compound, space group, functional, result
SrRh2Ga3, Cmcm, r²SCAN, mean Bader charge (Sr) 1.37 e; mean Bader charge (Rh) -0.87 e; mean Bader charge (Ga) 0.12 e
Ni2RuZnC, P4/mmm, r²SCAN, states at the Fermi level per eV per atom of its element (Ni 3d) 0.23; states at the Fermi level per eV per atom of its element (Ru 4d) 0.20; states at the Fermi level per eV per atom of its element (Zn 3d) 0.002; states at the Fermi level per eV per atom of its element (C 2p) 0.051
Sr2Pd3AgSb4, "P-4m2, No. 115", r²SCAN, reflectance (450 nm) 27 %; reflectance (550 nm) 39 %; reflectance (633 nm) 58 %; reflectance (650 nm) 60 %
CsHfCl14, "P1, No. 1", r2SCAN+rVV10, "electrons per atom (filled shells, Cs 5p) 6.0; band centre from the valence band top (filled shells, Cs 5p) -6.21 eV; electrons per atom (filled shells, Hf 5d) 2.4; electrons per atom (filled shells, Cl 3p) 5.1; band centre from the valence band top (filled shells, Cl 3p) -2.04 eV"
KAg2SbS3, P-1, r²SCAN, electron density of states mass 3.5 m_e; effective density of conduction states at 300 K 1.7e+20 per cm³; distance to the next conduction band 0.02 eV; hole mass 1.3 m_e; hole density of states mass 1.3 m_e; effective density of valence states at 300 K 3.9e+19 per cm³
PtSeCl, "P4_2/mmc, No. 131", r²SCAN, states at the Fermi level per eV per atom of its element (Pt 5d) 0.23; states at the Fermi level per eV per atom of its element (Se 4p) 0.26; states at the Fermi level per eV per atom of its element (Cl 3p) 0.051
Pd2CrSe6, "C2/m, No. 12", r2SCAN+rVV10, states at the Fermi level 0.27 per eV per atom
MnTiO3, "Cmcm, No. 63", r2SCAN+U, "electrons per atom (filled shells, Mn 3d) 5.2; band centre from the valence band top (filled shells, Mn 3d) -2.55 eV; electrons per atom (filled shells, Ti 3d) 2.0; band centre from the valence band top (filled shells, Ti 3d) -4.24 eV; electrons per atom (filled shells, O 2p) 5.0; band centre from the valence band top (filled shells, O 2p) -3.81 eV"
W2TeSe2S, "P3m1, No. 156", r2SCAN+rVV10, volume 21 Å³ per atom
Sr2RhPd3Sb4, "P-4m2, No. 115", r²SCAN, formation energy -0.8 eV per atom
Hf2CrPd, P4/mmm, r²SCAN, colour CIELAB (L*) 77; colour CIELAB (a*) 1; colour CIELAB (b*) 4; colour CIELAB (C*) 4
ScHf2Rh, "Immm, No. 71", r²SCAN, mean Bader charge (Sc) 1.46 e; mean Bader charge (Hf) 0.40 e; mean Bader charge (Rh) -2.26 e
Ce2TaReN6, "P2_1/c, No. 14", r²SCAN, states at Fermi level with spin-orbit coupling 0.59 per eV per atom
Ca2Mo3O8, "P-1, No. 2", r2SCAN+U, gap slope with pressure 1.5 meV/GPa; computed gap slope with log volume -0.18 eV; computed least direct gap slope with log volume 0.80 eV; log moment slope with log volume 0.29; hydrostatic bulk modulus 123 GPa
CuRhF5, C2/c, r2SCAN+rVV10, elastic constant (C46) 1.4 GPa
PbZrO4, "I4_1/a, No. 88", r²SCAN, distance to the next valence band 0.08 eV